{"formula": "cubic AlCo6Ge", "sg": "Fm-3m", "xc": "r²SCAN", "E_form [eV per atom]": -0.05}
{"formula": "triclinic IrIn32Hg7Se24", "sg": "P1", "xc": "r2SCAN+rVV10", "V/N [Å3/atom]": 28.3}
{"formula": "monoclinic Mo3BaO10", "sg": "P2_1/c", "xc": "G0W0@r2SCAN (with r2SCAN's spin-orbit coupling added)", "computed G0W0+SOC direct band gap [eV]": 4.25, "computed G0W0+SOC direct–fundamental gap difference [eV]": 0.03}
{"formula": "monoclinic Cd2Ge2SbAs3", "sg": "C2", "xc": "r2SCAN+rVV10", "E_form [eV per atom]": -0.08}
{"formula": "cubic ordered W0.25Mo0.75", "sg": "Fm-3m", "case": "dilute solid solution of titanium", "xc": "r²SCAN", "enthalpy of solution of Ti substituting for Mo [eV]": -1.03, "heat of solution of titanium on the molybdenum sublattice at the solubility limit [eV]": -0.21, "misfit volume of substitutional titanium on the molybdenum sublattice [Å³]": -0.4, "Ti–vacancy binding energy for Ti on the Mo site [eV]": -0.18}
{"formula": "hexagonal Pb3La10Sb3", "sg": "P-62m", "xc": "r2SCAN+rVV10", "magnetization M [μB/atom]": 0.39}
{"formula": "cubic YNaRb2Cl6", "sg": "Fm-3m", "xc": "DD-r2SCANH with spin-orbit coupling", "Eg^dir − Eg (DD-r2SCANH) [eV]": 0.00}
{"formula": "C2H6N4S2", "sg": "C2/c", "case": "(110) surface", "xc": "r2SCAN+rVV10", "surface energy per unit area [J/m²]": 0.23}